First-principles data

Formula & Symmetry & System & Theory & Remark & Result \\
\hline
bare TiN(100) surface & - & surface Ti atom (bonded to H and 5 N; 0.1 Å above the adsorbate-free surface's top heavy atom) beside reacted HI (split into I (on Ti) and H (on Ti)), coverage 0.86 × 10¹⁴ cm⁻² & r²SCAN+rVV10 & other products may be lower & bond distance R(Ti–H) 1.75 Å; minimum Ti–N bond length 2.12 Å; length of the longest titanium–nitrogen bond 2.23 Å \\
OH-terminated amorphous Al$_{2}$O$_{3}$ (7.2 OH nm⁻²) & - & O atom (bonded to C and Hf, and to Al of the surface) of intact adsorbed Hf(MeCp)2Me(OMe), coverage 0.45 × 10¹⁴ cm⁻² & PBEsol ΔSCF on r²SCAN+rVV10 geometries & its lab check passed, but had no case like this; one small patch, and a learned potential made the glass; the surface is metastable, as it has a lower form; a bond of the surface opens & E$_{B}$(O 1s) (adsorbate-free surface E$_{vac}$ = 0, calibrated to one experimental line) 536.82 eV; O 1s BE shift from the substrate signal 0.78 eV \\
polar orthorhombic (Pca21) HfO2 with Se on 3.12% of the anion sites & - & stress-free, Hf32O62Se2 cell, uniform polarization reversal with the polar and spacer layers swapping roles & DFT-PBEsol & not checked against measurements & barrier height for polarization switching 92.5 meV per formula unit; reaction energy of polarization switching, E$_{final}$ − E$_{initial}$, without dopant rearrangement 43.0 meV per formula unit; spontaneous polarisation along c, taken as half the switched charge 57.8 μC cm⁻² \\
inward diffusion of S at the Al-terminated Al3Ti(110) surface & - & 1.4 S atoms/nm², from its most stable site on the surface to that 2.15 to 5 Å deep & BEEF-vdW on rescaled rev-vdW-DF2 geometries & not checked against measurements; the saddle leads to a state with a displaced host atom & energy barrier for the entire pathway, neglecting zero-point vibrational energy 4.99 eV \\
Ge(100)-2×1 surface saturated with H–Ge–Ge–OH dimers, all oriented the same way within a row & - & reacted O3 (split into O (on Ge) and O2 (on Ge)), coverage 0.78 × 10¹⁴ cm⁻² & r²SCAN on r²SCAN+rVV10 geometries & other products may be lower & vacuum-level shift upon adsorption (vs. the adsorbate-free surface) 0.26 eV \\
pristine Ru(0001) & - & band of the scissor of CH2 bonded to C and three Ru (one mode per cell) at the reacting site after the step ZnEt2 → ZnEt* + Et*, cell covering 1.0 square nanometres & DFT-PBEsol & such values missed their lab check in r2SCAN+rVV10; the product may have lower forms & harmonic vibrational frequency 1063 1/cm \\
aqueous In–Sb oxidation reaction between Br$_{2}$ and the In(OH)$_{2}$(H$_{2}$O)–SbH$_{2}$ molecular cluster model of InSb & - & extra explicit H2O: 3, etchant: 1 M, path: alternative to the lowest found, mechanism: one-step oxidation & ωB97M-V/SMD//B3LYP-D4 & this method missed its lab check; the metal has fewer neighbors than in many solids, so may react far more easily than its film; the metal may hold too few waters; ωB97M-V's barriers on metals are below measured ones & ΔG‡ at 25 °C (maximum rise in G from the reactants or any prior minimum) 28.3 kJ/mol \\
a-InGaZnO (In:Ga:Zn = 4:1:1) & - & In atom (bonded to 5 O; 3.06 Å from the defect) at interstitial H (charge -1; as a hydroxyl; nearest metals Ga at 2.4 Å, In at 2.7 Å, In at 2.7 Å, In at 2.9 Å and In at 3.1 Å) & HSE06 on r²SCAN geometries & such values missed their lab check, which had only other elements; a learned potential made the glass; metals trap two of the electrons, and in HSE06 such forms are almost never as stable as charge +1; includes a lasting rearrangement of the glass & quadrupole coupling constant C_Q of ¹¹⁵In -244 MHz \\
interstitial chlorine near the interface between amorphous HfO$_{2}$ and the underlying amorphous InGaZn$_{4}$O$_{7}$ & - & 3.2 Å into the amorphous InGaZn4O7 from interface 2, bonded to 3 Hf + 1 In + 1 Zn at charge +3, bonded to 2 Zn at charge -1, Fermi level at the VBM of amorphous InGaZn4O7, against Cl2 molecules & DFT-HSE06 & one site in one model; not checked against measurements & defect formation energy E$_{f}$ for q = 0 1.82 eV; defect formation energy E$_{f}$ for q = -1 3.24 eV \\
amorphous In-Ga-Zn oxide (In:Ga:Zn = 3:2:1) & - & O atom (neighbours Ga at 1.87 Å (which has 4 O), Ga at 1.93 Å (4 O), In at 2.13 Å (6 O); 1.46 Å from the defect) at an O vacancy (charge +2; the missing O was bonded to 1 In and 2 Ga; nearest metals Ga at 1.7 Å, In at 2.4 Å, Ga at 2.9 Å, Ga at 3.0 Å and In at 3.4 Å) & DFT-r2SCAN & not checked against measurements; a learned potential made the glass; includes a lasting rearrangement of the glass; without the cell's charged background, about 0.2 eV higher per unit of positive charge; with the core hole its sign may differ & initial-state chemical shift of the O 1s binding energy from its mean in the defect-free film 0.61 eV; O 1s binding energy shift without final-state effects, relative to the same atom in the absence of the defect 0.52 eV \\
SiH$_{3}$(NiPr$_{2}$) on clean Cu$_{2}$O(111) & - & coverage 0.81 per nm², reacted: split into SiC6H16N (on Cu and O) and H (on Cu), 1 Si-H bond opened & r²SCAN+rVV10 & not checked against measurements; other products may be lower & reactive chemisorption energy, gas-phase reference (negative = exothermic) -2.63 eV \\
NbAl3 & I4/mmm & Sc on Nb's site, rich limits set by the pure elements or spontaneous vacancies, ignoring other compounds & PBEsol on r²SCAN geometries & not checked against measurements & Sc impurity formation energy in the Nb-rich limit, referenced to bulk Sc 0.44 eV; Sc impurity formation energy in the Al-rich limit, referenced to bulk Sc -1.25 eV \\
gas-phase dissociative electron attachment e⁻ + CoCp(NCMe) → Co(NCMe) + Cp⁻ & - & NCMe: acetonitrile & B2GP-PLYP-D3(BJ)//ωB97X-D3(BJ) & not checked against measurements; a ground state's spin is unsure; spin-contaminated & 0 K thermochemical threshold energy 1.46 eV \\
the reaction Al(CH3)2Cl* → Al(CH3)Cl* + CH3* on Al/Co-terminated CoAl(110) precovered with 14.3 Al per nm² & - & 0.91 nm² cell & harmonic transition-state theory on r²SCAN+rVV10//rev-vdW-DF2 & the same calculation in rev-vdW-DF2 missed its lab check on clean surfaces' barriers; it may split as it lands; the slab's lower magnetic state isn't used; may be too fast, as any rise to the separated fragments isn't counted & log10 of the forward rate constant in s⁻¹ at 200 °C 11.9; log10 of the forward rate constant in s⁻¹ at 300 °C 12.1; log10 of the forward rate constant in s⁻¹ at 400 °C 12.3 \\
CuAu-I ordered InGaAs2 & P-4m2 & Nb on Ga's site, an ordered alloy, in its lowest form at each charge & DFT-r2SCAN & not checked against measurements & P$_{min}$ (q = 0), lowest principal value of the elastic dipole tensor P$_{ij}$ (P > 0 for expansion) 2.5 eV; intermediate eigenvalue of the elastic dipole tensor in charge state 0 (positive for lattice expansion) 3.5 eV; highest principal component of the elastic dipole tensor, P$_{max}$ (charge state 0, positive for expansion of the host) 3.5 eV \\
Co & P63/mmc & free-standing 0.79 nm thick (0001) film, 4 atomic layers, with 9.6 O atoms/nm² adsorbed in an ordered layer on the top face, 300 K, current along [11-20] & RPBE on rescaled PBEsol geometries & not checked against measurements; for the clean film: a lower magnetic state may have been missed & ballistic conductance normalized to the clean-film value in the same crystallographic direction 0.712 \\